amorphous phase of InGaZnO4 (270 K/ps quench), Ga atom (neighbours O at 1.86, 1.87, 1.88 and 1.89 Å; nearest metal Ga at 3.10 Å; 4.35 Å from the defect) at an O vacancy with one H 3.7 Å away (charge 0; as H on metal; the missing O was bonded to 2 In and 1 Ga; the metals nearest to the vacant site are In at 2.0 Å, Zn at 2.2 Å, Zn at 2.6 Å, Zn at 2.7 Å and Ga at 2.9 Å) | LAK on r2SCAN geometries (remark: not checked against measurements; a learned potential made the glass; it may ionize in a larger cell; the isotropic part lacks core polarization) | isotropic hyperfine coupling a_iso of gallium-69 42.8 MHz | gallium-69 principal hyperfine value of least magnitude 41.5 MHz | principal ⁶⁹Ga hyperfine coupling constant of intermediate magnitude 41.7 MHz | largest-magnitude principal component of the gallium-69 hyperfine interaction 45.1 MHz
amorphous Ga-Zn oxide (Ga:Zn = 2:1), Ga atom (neighbours O at 1.88, 1.91, 1.96, 2.01 and 2.04 Å; nearest metal Ga at 2.86 Å; 4.31 Å from the defect) at an O vacancy (charge +1; the missing O was bonded to 2 Ga and 1 Zn; nearest metals Ga at 1.8 Å, Zn at 1.9 Å, Ga at 2.2 Å, Ga at 2.7 Å and Zn at 3.3 Å) | LAK on r2SCAN geometries (remark: not checked against measurements; a learned potential made the glass; the isotropic part lacks core polarization; this form is never the stable one in HSE06) | isotropic hyperfine coupling a_iso of gallium-69 89.0 MHz | gallium-69 principal hyperfine value of least magnitude 85.0 MHz | principal ⁶⁹Ga hyperfine coupling constant of intermediate magnitude 86.0 MHz | largest-magnitude principal component of the gallium-69 hyperfine interaction 96.0 MHz
amorphous-phase Ga2O3, Ga atom (neighbours O at 1.77, 1.87, 1.88 and 1.89 Å; nearest metal Ga at 2.79 Å; 7.16 Å from the defect) at an O vacancy holding one H (charge 0; as H on metal; the missing O was bonded to 3 Ga; nearest metals Ga at 2.0 Å, Ga at 2.1 Å, Ga at 2.1 Å, Ga at 3.0 Å and Ga at 3.2 Å) | r2SCAN (remark: not checked against measurements; a learned potential made the glass; this method's Ga and In couplings were 30 to 70% too small in two measured radicals; the isotropic part lacks core polarization; this form is never the stable one in HSE06) | isotropic hyperfine coupling a_iso of gallium-69 43.0 MHz | gallium-69 principal hyperfine value of least magnitude 41.2 MHz | principal ⁶⁹Ga hyperfine coupling constant of intermediate magnitude 41.6 MHz | largest-magnitude principal component of the gallium-69 hyperfine interaction 46.3 MHz
amorphous In-Ga oxide (In:Ga = 1:5), Ga atom (neighbours O at 1.95, 1.96, 1.99 and 2.02 Å; nearest metal Ga at 2.99 Å; 1.83 Å from the defect) with the most spin in its sphere at an O vacancy holding one H (charge 0; as H on metal; the missing O was bonded to 3 Ga; nearest metals Ga at 1.8 Å, Ga at 2.1 Å, Ga at 2.1 Å, In at 3.2 Å and Ga at 3.4 Å) | LAK on r2SCAN geometries (remark: not checked against measurements; a learned potential made the glass; it may ionize in a larger cell; the isotropic part lacks core polarization; this form is never the stable one in HSE06) | isotropic hyperfine coupling a_iso of gallium-69 1907 MHz | gallium-69 principal hyperfine value of least magnitude 1854 MHz | principal ⁶⁹Ga hyperfine coupling constant of intermediate magnitude 1856 MHz | largest-magnitude principal component of the gallium-69 hyperfine interaction 2011 MHz
amorphous GaZnO_x (Ga/Zn = 1/5), Ga atom (neighbours O at 1.81, 1.82, 1.86 and 1.88 Å; nearest metal Zn at 2.87 Å; 4.73 Å from the defect) at an O vacancy holding one H (charge 0; as H on metal; the missing O was bonded to 1 Ga and 2 Zn; nearest metals Ga at 1.8 Å, Zn at 1.9 Å, Zn at 1.9 Å, Zn at 3.2 Å and Zn at 3.3 Å) | LAK on r2SCAN geometries (remark: not checked against measurements; a learned potential made the glass; it may ionize in a larger cell; the isotropic part lacks core polarization; this form is never the stable one in HSE06) | isotropic hyperfine coupling a_iso of gallium-69 39.9 MHz | gallium-69 principal hyperfine value of least magnitude 38.1 MHz | principal ⁶⁹Ga hyperfine coupling constant of intermediate magnitude 38.5 MHz | largest-magnitude principal component of the gallium-69 hyperfine interaction 43.2 MHz
amorphous Ga-Zn oxide (Ga:Zn = 5:1), Ga atom (neighbours O at 1.83, 1.83, 1.85 and 1.86 Å; nearest metal Ga at 3.01 Å; 4.53 Å from the defect) at an O vacancy holding one H (charge 0; as H on metal; the missing O was bonded to 3 Ga; nearest metals Ga at 1.6 Å, Ga at 1.7 Å, Ga at 2.3 Å, Ga at 3.3 Å and Ga at 3.4 Å) | r2SCAN (remark: not checked against measurements; a learned potential made the glass; this method's Ga and In couplings were 30 to 70% too small in two measured radicals; the isotropic part lacks core polarization; this form is never the stable one in HSE06) | isotropic hyperfine coupling a_iso of gallium-69 39.4 MHz | gallium-69 principal hyperfine value of least magnitude 37.9 MHz | principal ⁶⁹Ga hyperfine coupling constant of intermediate magnitude 38.1 MHz | largest-magnitude principal component of the gallium-69 hyperfine interaction 42.1 MHz